r²SCAN+rVV10 predicts that a surface W atom (bonded to 10 W, and to C of the adsorbate; level with the adsorbate-free surface's top heavy atom) beside intact adsorbed imidazole on clean W(110) surface (surface coverage 0.88 nm⁻²) has a min. W-W bond distance of 2.69 Å, an upper end of the W–W bond-length range of 3.37 Å and a length of the W-C bond to the adsorbed species of 2.21 Å.